* Au1 Cr1 Rh1 [P4/nmm]: PBEsol (remark: not the ground state; doubtful) electronic density of states near the Fermi level (within about 0.2 eV) 1.074 states/eV per atom